Y2Pd2Cu3 (C2/m); r2SCAN; yttrium electric field gradient (Vzz): -4.87 ×10²¹ V/m²; electric field gradient asymmetry η at the yttrium nucleus: 0.98; palladium electric field gradient (Vzz): 11.6 ×10²¹ V/m²; electric field gradient asymmetry η at the palladium nucleus: 0.13; magnitude of CQ(Pd): 184 MHz; highest-frequency Pd NQR line: 55.2 MHz